Simulation summary

r2SCAN+U run on PtMnTeO6 (space group P-31c), (0001)-oriented surface, terminated by half a plane of Mn over 3 O, from the bulk band edges finished: ionization potential (IP) = 6.5 eV
r2SCAN meta-GGA run on Ge3O4 (space group Pbam), (010)-oriented surface, terminated by Ge over O and O, from the bulk band edges finished: ionization potential (IP) = 5.3 eV
HSE06 hybrid DFT run on intermetallic ScNbCo2Bi2 (space group Pmn21), (001)-oriented surface, terminated by Co over NbBi, from the bulk band edges finished: ionization potential (IP) = 3.9 eV
HSE06 hybrid DFT run on tin monosulfide (space group Cmcm), (021)-oriented surface, terminated by Sn over S, from the bulk band edges finished: ionization potential (IP) = 5.0 eV [observed: SnS (Pnma): ionisation energy = 4.71 eV (single crystal, 300 K, XPS)]
r2SCAN+rVV10 run on manganese tin telluride (MnSn4Te5) (space group I4), (100)-oriented surface, terminated by SnTe over MnTe, from the bulk band edges finished: ionization potential (IP) = 4.3 eV
r2SCAN+U run on calcium niobium molybdenum oxide (Ca2NbMoO6) (space group C2/m), (11-1)-oriented surface, terminated by CaO over CaO, from the bulk band edges finished: ionization potential (IP) = 3.1 eV
HSE06 hybrid DFT run on KCu2S2O10H2 (space group C2/m), (20-1)-oriented surface, terminated by O over SO and H, from the bulk band edges finished: ionization potential (IP) = 9.7 eV
r2SCAN+rVV10 run on defect chalcopyrite zinc aluminum telluride, (100)-oriented surface, terminated by 2 Te over ZnAl2, from the bulk band edges finished: ionization potential (IP) = 6.1 eV
HSE06 hybrid DFT run on In2AgAsS2 (space group I-4m2), (001)-oriented surface, terminated by half a plane of Ag over S, from the bulk band edges finished: ionization potential (IP) = 5.7 eV
r2SCAN meta-GGA run on MnBaAsF (space group P4/nmm), (101)-oriented surface, terminated by As over MnF, from the bulk band edges finished: ionization potential (IP) = 4.2 eV
HSE06 hybrid DFT run on thallium vanadium selenide (Tl3VSe4) (space group I-43m), (110)-oriented surface, terminated by half a plane of Tl over Se, from the bulk band edges finished: ionization potential (IP) = 5.5 eV
HSE06 hybrid DFT run on 2H-aluminum phosphide, (21-30)-oriented surface, terminated by AlP over AlP, from the bulk band edges finished: ionization potential (IP) = 6.1 eV
r2SCAN meta-GGA run on cesium dysprosium molybdenum oxide (CsDyMo2O8) (space group P2/c), (100)-oriented surface, terminated by half a plane of Cs over O, from the bulk band edges (remark: 4f levels left out) finished: ionization potential (IP) = 5.2 eV
HSE06 hybrid DFT run on MnMgSi2O6 (space group C2/c), (110)-oriented surface, terminated by O over Mn, from the bulk band edges finished: ionization potential (IP) = 7.1 eV
HSE06 hybrid DFT run on magnesium cadmium telluride (MgCdTe2) (space group P-4m2), (001)-oriented surface, terminated by half a plane of Cd over Te, from the bulk band edges finished: ionization potential (IP) = 5.9 eV
HSE06 hybrid DFT run on La3NbO7 (space group Pnma), (100) surface, ending in half a plane of O over LaNb, half a plane of O, La4O6 and 4 O, from the bulk band edges finished: ionization potential (IP) = 6.3 eV
r2SCAN+U run on CoSr2SbO6 (space group C2/m), (001)-oriented surface, terminated by half a plane of Co over O, from the bulk band edges finished: ionization potential (IP) = 5.2 eV
r2SCAN meta-GGA run on barium tungsten oxide (Ba3W2O9) (space group R-3c), (01-12)-oriented surface, terminated by O over BaO, from the bulk band edges finished: ionization potential (IP) = 6.3 eV
HSE06 hybrid DFT run on silver hexafluorophosphate (space group Fm-3m), (110)-oriented surface, terminated by 2 F over AgPF2, from the bulk band edges finished: ionization potential (IP) = 8.9 eV
r2SCAN+rVV10 run on InCuTeS (space group I212121), (011)-oriented surface, terminated by half a plane of S over Cu, from the bulk band edges finished: ionization potential (IP) = 5.1 eV
HSE06 hybrid DFT run on TeSe5 (space group C2), (20-1)-oriented surface, terminated by half a plane of Se over Se and Se, from the bulk band edges finished: ionization potential (IP) = 5.4 eV
HSE06 hybrid DFT run on NiCaP2O7 (space group P-1), (001)-oriented surface, terminated by 2 O over O, from the bulk band edges finished: ionization potential (IP) = 8.6 eV
HSE06 hybrid DFT run on alpha-arsenic triselenide, (021)-oriented surface, terminated by half a plane of Se over 2 As (out of As3Se2), Se (out of AsSe), AsSe (out of As2Se), Se, Se, As, half a plane of Se and 2 Se, from the bulk band edges finished: ionization potential (IP) = 5.6 eV
HSE06 hybrid DFT run on barium trimolybdate (space group P21/c), (001)-oriented surface, terminated by O over O and Ba, from the bulk band edges finished: ionization potential (IP) = 7.8 eV